## near-interfacial V_O defect with one H atom added, a-SiO₂ on a-InGaZnO₄, a-InGaZnO₄ side of interface 2, d = 2.2 Å
r2SCAN meta-GGA results
remark: one site in one model; includes a wider rearrangement of the stack; an unsure charge correction; a lower structure may be missing; the passivant doesn't stay bonded at the defect; binding against interstitial H probably comes from the glass's unlike sites, not an attraction; not checked against measurements
binding energy (positive if bound) relative to interstitial H 6.0 Å into the amorphous InGaZnO₄, Fermi level at mid-gap of amorphous InGaZnO₄: 0.51 eV